F-covered α-cristobalite SiO<sub>2</sub>(101), 4.9 F per nm², etch step (*O)2SiF2 + F(g) → (*O)SiF3 + *O• (F• breaking the Si-O back bond, from the Si side; once the site has reacted with 1 HF), 1.63 nm² surface cell / ωB97M-V//r2SCAN+rVV10 with a CCSD(T) cluster correction (remark: not checked against measurements; a structure isn't fully relaxed) / reactant adsorption energy before reaction (negative means binding) 0.07 eV
hydroxylated HfO<sub>2</sub> (monoclinic) (-111), 2.3 terminal + 2.3 bridging OH/nm^2, reaction O-SiH2(NHtBu)* + H2O → O-SiH2(OH)* + tBuNH2 (co-reactant's ligand exchange; following O-H* + SiH2(NHtBu)2 → O-SiH2(NHtBu)* + tBuNH2; the grafted Si is bonded to two O of the surface), 1.31 nm² surface cell / rev-vdW-DF2//r2SCAN+rVV10 (remark: not checked against measurements) / reactant adsorption energy (negative if bound) -1.22 eV / reaction energy at the most stable site found, from separated reactants to separated products -0.51 eV
(10-10) surface of fluorinated wurtzite-type ZnO, 11.9 F atoms/nm², ligand transfer F* + SiH2Cl2 → Cl* + SiH2FCl, which hands Cl to a top Zn atom (originally bonded to 4 F and 1 O), 1.34 nm² surface cell / rev-vdW-DF2//r2SCAN+rVV10 (remark: not checked against measurements; the surface is metastable, as it has a lower form) / reactant adsorption energy before reaction (negative means binding) -0.39 eV / energy of the separated products relative to the separated reactants -0.94 eV / reaction energy to the adsorbed products, referenced to the separated reactants, excluding desorption -1.35 eV / product desorption energy 0.40 eV
β-phase ZrF<sub>4</sub>(100), ligand transfer F* + SOCl2 → Cl* + SOFCl, which hands Cl to a top Zr atom (originally bonded to 6 F), 1.54 nm² surface cell / HSE06-D3(BJ)//r2SCAN+rVV10 (remark: not checked against measurements) / reactant adsorption energy before reaction (negative means binding) -1.03 eV / energy of the separated products relative to the separated reactants 0.16 eV / reaction energy to the adsorbed products, referenced to the separated reactants, excluding desorption -0.13 eV / product desorption energy 0.29 eV
hydroxyl-terminated hexagonal La<sub>2</sub>O<sub>3</sub>(0001) with a surface OH density of 10.0 nm⁻², reaction O-H* + AlEt3 → O-AlEt2* + C2H6 (first ligand exchange), 1.20 nm² surface cell / ωB97M-V//r2SCAN+rVV10 (remark: not checked against measurements) / reactant adsorption energy (negative if bound) -2.46 eV / reaction energy with both reactants and products at infinite separation -3.42 eV / reaction energy at the most stable site found, from separated reactants to separated products -3.50 eV / reaction energy to the adsorbed product state, referenced to the separated reactants, before desorption -3.77 eV / desorption energy of the gaseous product 0.35 eV
bare (101)-oriented anatase TiO<sub>2</sub> surface, etch step CF3I(g) → CF3 (on 1 O and 1 Ti) + I (on 1 Ti) (CF3I breaking its C-I bond), 1.16 nm² surface cell / RPBE//r2SCAN+rVV10 (remark: not checked against measurements) / E<sub>ads</sub> of the reactant (negative if bound) 0.24 eV / E<sub>rxn</sub> (product minus isolated reactants) -0.05 eV
(2×1)-reconstructed Si<sub>0.5</sub>Ge<sub>0.5</sub>(100) surface with each dimer atom terminated by one hydrogen atom, etch step (*Ge)2(*SiH)Ge• + CHF3(g) → (*Ge)2(*SiH)GeF + CHF2(g) (the dangling bond taking F from CHF3), 1.22 nm² surface cell / HSE06-D3(BJ)//r2SCAN+rVV10 (remark: not checked against measurements; one random arrangement of the alloy) / E<sub>ads</sub> of the reactant (negative if bound) -0.17 eV / E<sub>rxn</sub> (non-interacting products minus non-interacting reactants) 0.70 eV / E(adsorbed products) − E(separated reactants) 0.54 eV / desorption energy of the gas-phase product 0.16 eV
β-Si<sub>3</sub>N<sub>4</sub>(0001) surface with 6.0 NH<sub>2</sub>/nm² and 6.0 NH/nm², reaction N-SiH2Cl* + H → N-SiH2* + HCl (ligand's removal by a hydrogen atom; following N-H* + SiH2Cl2 → N-SiH2Cl* + HCl; the grafted Si is bonded to one NH of the surface), 1.50 nm² surface cell / HSE06-D3(BJ)//r2SCAN+rVV10 (remark: not checked against measurements) / reactant adsorption energy (negative if bound) -0.05 eV / reaction energy with both reactants and products at infinite separation 0.42 eV / reaction energy to the adsorbed product state, referenced to the separated reactants, before desorption 0.28 eV / desorption energy of the gaseous product 0.15 eV